Calculated properties

Ti2CN in R-3m; r2SCAN meta-GGA; enthalpy of formation: -1.50 eV per atom
CuAu-I In0.5Al0.5As; HSE06 hybrid DFT; calculated smallest valence-to-conduction band separation at the same k-point: 1.53 eV
KSrBiTeO6 in P21, temperature: 300, bands: hse06, carriers: holes, doping: 19; strained cells' stresses (r²SCAN); longitudinal elastic modulus (AMSET input): 170 GPa
Ba2Si3Te2O12 in Fdd2, No. 43; r2SCAN meta-GGA; ρ: 4.76 g cm⁻³; formation energy ΔE_cp relative to the most competing phases: 89 meV/atom; cohesion energy: 5.44 eV per atom
Tb2PS in R-3m, No. 166; r²SCAN, from the optical spectrum; intraband plasma energy ħω_p: 5.29 eV
CaAs2O6 in P-31m, No. 162; fully quasi-harmonic phonons in HSE06 (with r²SCAN's k-mesh correction); average linear thermal expansion coefficient at room temperature (HSE06, full QHA): 6.5 ppm/K
PbBi3 in Im-3m, No. 229; r²SCAN+rVV10; magnetization M: 0.00 μB/atom
HfGeS4 in C2/m, No. 12; r2SCAN meta-GGA; incompressibility: 20 GPa
ScMgRuH6 in F-43m, No. 216; r2SCAN meta-GGA; magnetization M: 0.00 μB/atom
VO2F in Cc, No. 9, (11-2) face; r2SCAN meta-GGA; surface energy γ: 0.15 J m-2
As2TeS2 in C2; HSE06 hybrid DFT; calculated smallest valence-to-conduction band separation at the same k-point: 2.36 eV
Ag3PbGe4P6 in Fmm2; r²SCAN with the gap of HSE06, with independent particles; film k at 365 nm: 2.53; film RI at 365 nm: 3.88